DFT results

## intermetallic BaPtAl₂ in #160
HSE results
theoretical electronic band gap: 0.0 eV

## intermetallic W₃Mo in #12, tantalum incorporated on the molybdenum sublattice, substituted fraction x = 1/8
HSE results
electronic density of states near the Fermi level (within about 0.4 eV): 0.347 states/eV per atom

## Sb₂SSeI₂ in #6
rVV10 results
theoretical maximum gap around the Fermi energy: 0.793 eV
theoretical E_LUMO − E_HOMO: 0.793 eV

## Pb5Sn2Se7 in Immm, neutral Sn-on-Se antisite (site 4 of 4), 28-atom cell
GGA-PBEsol results
remark: doubtful
total spin magnetic moment of the cell: 0.218 μB
largest local spin magnetic moment μ_spin: 0.040 μB

## Ti2Cu3Al in P63/mmc
EAM (force field) results
bulk modulus: 106 GPa

## silver aluminum telluride AgAlTe₂, slab model of the (010) surface, ~9 Å slab cut parallel to the {110} planes of the cubic parent structure
r²SCAN results
E_vac − E_VBM: 5.0 eV

## tetragonal CsAgCl₂, (100) face, 5.0 Å thick
HSE results
E_vac − E_VBM: 6.6 eV

## intermetallic Au₉AgIn₂ in #123, nickel incorporated on the gold sublattice (site 2 of 4), substituted fraction x = 1/18
GGA-PBEsol results
electronic density of states near the Fermi level (within about 0.4 eV): 0.346 states/eV per atom

## YScIrNi in F-43m, neutral Ni-on-Ir antisite, 32-atom cell
GGA-PBEsol results
electronic density of states near the Fermi level (within about 0.4 eV): 0.590 states/eV per atom

## AgBSe₂, neutral selenium vacancy (4-fold site) in a sheet, supercell size: 32 atoms
HSE results
remark: doubtful
electron affinity χ: 4.1 eV

## intermetallic Hf₂NiCu₃Ga₂ in #156, (112̄0) face, 4.1 Å thick
HSE results
remark: doubtful: it includes the strain energy of another functional's geometry
surface formation energy: 1.7 J/m²

## zirconium titanium nickel antimonide Zr₃Ti₃NiSb₂ in #157, silver incorporated on the titanium sublattice, substituted fraction x = 1/9
r2SCAN+SOC results
remark: doubtful: it includes the strain energy of another functional's geometry
substitution energy: 0.7 eV

## lead tin selenide Pb₃SnSe₄ in #31, antimony incorporated on the lead sublattice (site 1 of 2), substituted fraction x = 1/12
HSE results
remark: doubtful
substitution energy: 1.6 eV

## intermetallic Sc₅Co₄Sn in #123
HSE12s results
theoretical electronic band gap: 0.0 eV

## BaMn₂PAs in #107, (100) face, 7.6 Å thick
HSE results
remark: doubtful
E_vac − EF: 3.4 eV

## rubidium tin chloride RbSn₂Cl₅ in #69, gold incorporated on the tin sublattice, substituted fraction x = 1/8
r²SCAN results
total spin magnetic moment of the cell: 1.001 μB
largest local spin magnetic moment μ_spin: 0.227 μB